At the DFT-r2SCAN level, the (10-1) surface of LaBN2 in P21 shows a surface energy of 1.1 J m⁻².

According to DFT-r2SCAN, the (110) surface of PdCu6Zn in Fm-3m has an electron work function of 4.6 eV.

According to DFT-PBEsol, K2Li2Ba4Ag4Po3Te9 in Pmm2 has a net magnetic moment μ of 0.0 Bohr magnetons per atom.

At the DFT-r2SCAN level, MnGa2Al2 in Pn-3m shows a max. atomic moment of 1.90 μB, a volume magnetization μ_0M of 0.00 T, an absolute spin polarisation at the Fermi level of 0.00 % and a magnetic energy difference ΔE = E_other − E_FM (lowest-energy other order) of -155 meV per magnetic atom.

According to r2SCAN+rVV10, PbTe3 in P4/mmm has an ω_p,a of 7.27 eV, an intraband plasma frequency for b-axis polarisation of 7.27 eV, a plasma frequency for light polarized along c of 7.32 eV and a largest principal value of the plasma frequency tensor of 7.32 eV.

According to DFT-PBEsol, Ge3Te2Cl6 in P-3 has a net magnetic moment μ of 0.0 Bohr magnetons per atom.

At the DFT-r2SCAN level, the (112) surface of Ta3Re in Immm shows a surface energy of 3.0 J m⁻².

According to DFT-r2SCAN, Rb10Cu2Cd3Sn3Sb2 in Cmcm has a cell volume per atom of 40 Å³/atom.

At the strained cells' stresses (r2SCAN+rVV10) level, Cd2Se3S in Pm shows a longitudinal modulus C_L as entered in AMSET of 84 GPa.

At the HSE06+D3 level, BSCl in P63mc shows a cell volume per atom of 16 Å³/atom.

According to r2SCAN+rVV10, RbLi2ErCl6 in P312 has a heat of formation of -2.4 eV atom⁻¹.

At the DFT-r2SCAN level, Bi4Sc2In6Ga4O21 in Cm shows a formation energy ΔE_cp relative to the most competing phases of 98 meV/atom and a cohesive energy of 4.69 eV atom⁻¹.

According to DFT-r2SCAN, LiCrV2S4 in P3m1 (remark: the magnetic order is undecided) has a max. atomic moment of 2.79 μB and a volume magnetization μ_0M of 0.00 T.

According to DFT-r2SCAN, NdTiNbO6 in P3 has an elastic shear modulus of 66 GPa and a Young's modulus of 171 GPa.

At the r2SCAN+rVV10 level, SnAs2S2 in R-3m shows a cell volume per atom of 24 Å³/atom.

According to PBEsol, with HSE06's band energies, 1T-HfSe2 (carriers: holes) has a percentage of hole resistivity due to acoustic phonon scattering (rounded to the nearest 5%) of 0.00 % and a valence-band DOS mass m*_DOS based on HSE06 band energies of 0.48 m0.